We ran harmonic transition-state theory on RPBE//rev-vdW-DF2 on the elementary step Ru(OH)* + * → Ru* + OH* on Ru(10-11) and found that its log10 of the forward rate constant in s⁻¹ at 200 °C is 0.8, its log10 of the forward rate constant in s⁻¹ at 300 °C is 2.7, its log10 of the forward rate constant in s⁻¹ at 400 °C is 4.0 and its log10 of the site-normalized backward rate constant in s⁻¹ at unit coverages, 300 °C is 8.2.
When conversion of surface-bound cyclo[C(CHCH3)CHCHCHCH] to cyclo[C(CHCH2)CHCHCHCH] by O adatoms, with OH* as co-product, on Mo(110) is calculated with harmonic transition-state theory on r2SCAN+rVV10//rev-vdW-DF2 (remark: the same calculation in rev-vdW-DF2 missed its lab check on barriers), the log10 of the forward rate coefficient in s⁻¹ per surface site at 200 °C, for unit coverages of the reactants is 1.8, the log10 of the forward rate coefficient in s⁻¹ per surface site at 300 °C, for unit coverages of the reactants is 3.7, the log10 of the forward rate coefficient in s⁻¹ per surface site at 400 °C, for unit coverages of the reactants is 5.1 and the log10 of the site-normalized backward rate constant in s⁻¹ at unit coverages, 300 °C is 6.7.